r2SCAN+rVV10 with HSE06 band edges predicts that Fm-3m NaH(100) on C2/m Lu2Si2O7(110) has an E<sub>v</sub>(film) - E<sub>v</sub>(substrate) of 2.13 eV and an E<sub>c</sub>(film) - E<sub>c</sub>(substrate) of 0.30 eV.
r2SCAN+rVV10 with HSE06 band edges predicts that orthorhombic Sb<sub>2</sub>Se<sub>3</sub>(101)/β-YSF(10-10) has an E<sub>v</sub>(film) - E<sub>v</sub>(substrate) of 1.14 eV and an E<sub>c</sub>(film) - E<sub>c</sub>(substrate) of -1.05 eV.
r2SCAN+rVV10 with HSE06 band edges predicts that trigonal Ag<sub>2</sub>BaS<sub>2</sub>(0001)/antiperovskite K<sub>3</sub>OI(100) has an E<sub>v</sub>(film) - E<sub>v</sub>(substrate) of -0.48 eV and an E<sub>c</sub>(film) - E<sub>c</sub>(substrate) of -0.85 eV.
r2SCAN+rVV10 with HSE06 band edges gives cubic Gd<sub>2</sub>O<sub>3</sub>(110)/cubic PbS(100) (remark: 4f levels left out) an E<sub>v</sub>(film) - E<sub>v</sub>(substrate) of -2.62 eV.